GGA-PBEsol gives BaNiCu2 (space group R3m) a formation energy from the elements of 0.0 eV/atom.
OFR2 gives Ag2Ca3F8 (space group P2/m, No. 10) (remark: doubtful: it includes the strain energy of another functional's geometry) a formation energy from the elements of -2.9 eV/atom.
GGA-PBEsol predicts that Ga5InP6 (space group Pmm2, No. 25) has a formation energy from the elements of -0.4 eV/atom.
r2SCAN-L predicts that Ag2BaMg6 (space group P4/mmm, No. 123) (remark: doubtful: it includes the strain energy of another functional's geometry) has a formation energy from the elements of -0.1 eV/atom.